Calculated properties

ordered CdSn₀.₅Ge₀.₅PAs in C2 by PBEsol (remark: doubtful: the gap is so narrow that the bands may be crossed or inverted) => calculated band gap 0.11 eV
WIrNi4 in F-43m, -1% biaxial strain in the (001) plane by r²SCAN => calculated band gap 0.00 eV
Cl1 Co1 Te1 in P1̄, same cell size and shape as CoSeCl by HSE06 => calculated band gap 1.44 eV
Hf4 Sn5 Zn2 in P2/m by PBEsol => calculated band gap 0.00 eV
Ba2 Ca1 O1 P2 Sr1 in Immm by PBEsol => calculated band gap 0.31 eV
Pt7Al in Fm-3m by r²SCAN => calculated band gap 0.00 eV
BClBrI in P21/m, -1% biaxial strain in the (010) plane by r2SCAN+D3(BJ) => calculated band gap 3.58 eV
C4 Si1 in R3m, uniaxial strain ε = +1.2% along [0001] by HSE06 => calculated band gap 2.24 eV
Au1 In1 Pd4 in C2/m, under biaxial strain of +1.6% in the (001) plane, other dimensions fixed by PBEsol => calculated band gap 0.00 eV
Ca1 Po4 Tl2 in I4/mmm by HSE06 => calculated band gap 0.00 eV
Ni1 Se4 Y5 in I4/m, under biaxial strain of +2.4% in the (001) plane, other dimensions fixed by PBEsol => calculated band gap 0.00 eV
Se2 Te4 Zr3 in P3̄m1, -1.5% (0001) biaxial strain by rVV10 => calculated band gap 0.00 eV
Cr1 Ta11 in Cmmm, under 8 GPa by r²SCAN => calculated band gap 0.00 eV
C₆H₁₆O₁₄ in P1̄, under 2 GPa by LDA => calculated band gap 5.04 eV
Hf1 N2 V2 in Immm by r²SCAN => calculated band gap 0.00 eV
Al1 O3 Ti1 in Pnma, +3% uniaxial deformation along [010], cell otherwise fixed by PBEsol => calculated band gap 0.00 eV
Ag1 Bi1 Ca1 in P4/nmm by HSE03 => calculated band gap 0.00 eV
Lu2 O7 Ta1 Y1 in Cmcm by HSE06 => calculated band gap 4.94 eV
Ca2 Mo1 O8 Se1 in I4̄, applied [110]–[001] shear of +1.8% by LMBJ => calculated band gap 4.72 eV
KScSSe in R3m by WC => calculated band gap 1.46 eV
Be1 Cu2 S4 Si1 in Ama2 by HSE06 => calculated band gap 2.35 eV
Sb2Te3 in P-3m1, +3% uniaxial strain along [1-100] by HSE06+D3 => calculated band gap 0.48 eV; vs experiment: unstrained Sb2Te3 (tetradymite, R-3m): band gap = 0.3 eV (298 K)
CdS in P3m1 by LDA => calculated band gap 1.15 eV; vs experiment: CdS (wurtzite, zincblende): band gap = 2.42 eV (300 K, direct)
C₁₀H₆Se₂ in P1̄ by DD-r2SCANH => calculated band gap 4.07 eV